ZrSSe(S-Zr-Se)/HfSe2 on sliding AbC AcB → AbC BaC, ZrSSe on top and its atoms listed from the bottom, registry given bottom first, anions in caps, strained to a shared lattice constant a / rev-vdW-DF2 (remark: not checked against measurements; sensitive to the choice of valence shells) / binding energy between the layers in the AbC BaC stacking 18.25 meV Å⁻² / sliding barrier per cell (AbC BaC start) 14.20 meV per unit cell / sliding energy barrier per unit area, starting from AbC BaC stacking 1.182 meV Å⁻² / sliding barrier per cell (AbC AcB start) 10.40 meV per unit cell / interlayer shear strength τs out of AbC BaC stacking 261 MPa
N2O* → N2* + O* on EtCp-precovered Rh(111) (1.9 EtCp/nm²), simulation cell of 1.57 nm² in the surface plane / harmonic transition-state theory on optB88-vdW//rev-vdW-DF2 (remark: the same calculation in rev-vdW-DF2 missed its lab check on clean surfaces' barriers; no saddle was found on the path) / log10(kf/s⁻¹) at 200 °C 13.0 / log10(kf/s⁻¹) at 300 °C 13.1 / log10(kf/s⁻¹) at 400 °C 13.1 / log10 of the reverse rate constant in s⁻¹ at 300 °C, per site at unit coverages -6.9 / log10(reaction probability per collision from the gas) at 300 °C, site blocking by the layer ignored 0.0
Si(001)-2×1 without spectator adsorbates, band of the Sn-H stretch of SnH bonded to three Si (one mode per cell) at the reacting site before the step H* + H* → H2(g) (at the two atoms of one dimer (Si-H and Sn-H)), lateral cell size 2.4 nm² / DFT-PBEsol (remark: not checked against measurements) / out-of-plane IR intensity per cell 33 km/mol
bare NiAl(110), ordered monolayer of the carboxylic acid C11H5F17O2 (R-COOH → RCOO* + ½ H2, R = 1H,1H,2H,2H-perfluorodecyl) / optB88-vdW on rev-vdW-DF2 geometries (remark: this kind of calculation missed its lab check) / grafting density giving the lowest per-molecule energy (of 2.47, 2.89 and 3.46) 2.89 molecules/nm²
4H-SiC(0001), with one OH on each top Si atom, ordered monolayer of the aminosilane C10H16F9NSi (O-H* + R-SiMe2(NMe2) → O-SiMe2R* + HNMe2, R = 1H,1H,2H,2H-perfluorohexyl), 2.04 molecules per nm², 1 per cell / optB88-vdW on rev-vdW-DF2 geometries (remark: not checked against measurements; on the hexagonally stacked one of this polytype's two terraces) / SAM formation energy per molecule vs the unfunctionalized surface and gas-phase precursor (negative if exothermic) -1.11 eV
S at the Σ3 (111)[1-10] symmetric tilt grain boundary in bcc W, interstitial, 2.87 solute atoms per nm² / DFT-r2SCAN / minimum S-W internuclear distance 2.26 Å / S solute Bader net charge -1.24 e / GB expansion along the plane normal, referenced to the clean GB 0.22 Å
Mo dopant at the coincident-lattice interphase boundary between Ir(111) and body-centred cubic Ta(110), solute coverage 1 atom per 0.77 nm², 6:5 coincidence cell, 19.5° rotation, Ta strained 0.8% and -1.3% / DFT-PBEsol (remark: the same calculation in r2SCAN missed its lab check; an idealized interface, with no sites tried inside the Ta; the conductor would break within itself first) / Rice-Wang change in cleavage work per impurity atom (negative when embrittling), impurity left on the Ta side of the cleaved interface 2.50 eV
In-Zn-O in the amorphous phase (In:Zn at. ratio 1:5), Zn atom (bonded to 4 O; 3.47 Å from the defect) at interstitial H (charge -1; as H on metal; nearest metals Zn at 1.6 Å, Zn at 1.6 Å, Zn at 2.6 Å, Zn at 2.7 Å and Zn at 2.9 Å) / DFT-r2SCAN (remark: such values missed their lab check; a learned potential made the glass; the structure isn't a minimum in HSE06; usually not the lowest form at this charge; includes a lasting rearrangement of the glass) / ⁶⁷Zn quadrupole coupling constant (C_Q) 22.8 MHz / electric-field-gradient (EFG) asymmetry η 0.28
RuSi (Pm-3m), (110)[001] shear at a constant hydrostatic pressure of 8 GPa, other stress components relaxed, stress and strain relative to the hydrostatic state / DFT-r2SCAN (remark: past the first instability in r2SCAN) / ΔV/V0 at shear strain γ = 14% 1.5 % / ΔV/V0 at shear strain γ = 17.5% 2.3 % / ΔV/V0 at shear strain γ = 21% 3.1 % / ΔV/V0 at shear strain γ = 24.5% 4.0 % / ΔV/V0 at shear strain γ = 28% 5.0 % / ΔV/V0 at shear strain γ = 31.5% 6.0 %
amorphous Ga2O3, Ga atom (bonded to 5 O; 3.95 Å from the defect) at interstitial H (charge -1; as a hydroxyl; nearest metals Ga at 2.4 Å, Ga at 2.5 Å, Ga at 2.7 Å, Ga at 3.3 Å and Ga at 3.3 Å) / HSE06 on r2SCAN geometries (remark: such values missed their lab check; a learned potential made the glass; metals trap two of the electrons; includes a lasting rearrangement of the glass) / ⁷¹Ga QCC (C_Q) -16.3 MHz
initially clean GaAs(110) after adsorption of 8.9 F atoms per nm², reaction HF(g) → F(surface) + 1/2 H2(g), lateral cell area of 1.35 nm² / rev-vdW-DF2//r2SCAN+rVV10 (remark: r2SCAN+rVV10 missed its lab check on metals; a rebuilt layer, which a real surface needn't reach) / ΔEr averaged over coverage from 0 to this value -0.61 eV
low-density a-InGaZnO4 model with ρ = 4.75 g·cm⁻³, O atom (neighbours In at 2.08 Å (which has 5 O), In at 2.16 Å (6 O), In at 2.17 Å (5 O)), defect-free quenched configuration #5, spectral broadening 1 eV, measured ZnO peak used as the energy calibration standard / LAK with a full core hole on r2SCAN geometries (remark: not checked against measurements; a learned potential made the glass) / O K-edge absorption cross section at the 1st of 3 peaks 0.88 Mb / oxygen K-edge photoabsorption cross section at peak 2 of 3 0.65 Mb / O K-edge NEXAFS cross section at the 3rd of 3 maxima 0.44 Mb
F/NH-terminated a-Si3N4 (4.3 F/nm², 4.3 NH/nm²), etch step (*N)2SiF2 + H(g) → (*N)SiHF2 + *N• (H• breaking the Si-N back bond, from the Si side; once the site has reacted with 1 HF), reactant geometry around one Si of the site: r(Si-F) = 1.58, 1.58 Å, r(Si-N) = 1.72, 1.74 Å, the 1.74 Å bond dissociates, in-plane cell area 1.16 nm² / r2SCAN+rVV10 (remark: its edge-sharing tetrahedra may be unusually reactive; one patch of a glass that a learned potential made; one site of one small amorphous model; the surface is metastable, as it has a lower form) / d(Si–H) of the new bond in the product 1.46 Å
reaction Al(C2H5)2(dmap)* → Al(C2H5)(dmap)* + C2H5* on Al/Cu-terminated θ-CuAl2(101), dmap: 1-dimethylamino-2-propoxide / rev-vdW-DF2 / Al-C bond length in the transition state (breaking bond) 2.34 Å / magnitude of the TS imaginary frequency with the slab atoms held fixed 434 cm^-1 / net charge on the adsorbate at the saddle point (Bader partitioning) -0.33 e / ΔE_ZPE‡ for the forward reaction -0.01 eV
Si0.5Ge0.5(100)-(2×1) surface, each dimer atom capped by one F, etch step (*Ge)(*GeF)(*Si)SiF + F(g) → (*Ge)(*GeF)SiF2 + *Si• (F• breaking the Si-Si back bond), 1.22 nm² cell, Si site starting with bonds of 1.59 Å to F, 2.36 Å to another Si, and 2.39 and 2.47 Å to Ge / rev-vdW-DF2//r2SCAN+rVV10 (remark: not checked against measurements; its electronic state is in doubt; one random arrangement of the alloy) / reaction energy from the separated reactants to the product, at the best site found -3.90 eV
amorphous indium gallium zinc oxide with an atomic ratio of In:Ga:Zn = 1:2:1, Ga atom (bonded to 4 O; 3.58 Å from the defect) at an O vacancy (charge 0; the missing O was bonded to 1 In, 1 Ga and 1 Zn; nearest metals In at 1.3 Å, Ga at 1.7 Å, Zn at 3.2 Å, In at 3.4 Å and Zn at 3.5 Å) / HSE06 on r2SCAN geometries (remark: such values missed their lab check; a learned potential made the glass; includes a lasting rearrangement of the glass) / ⁷¹Ga QCC (C_Q) 23.3 MHz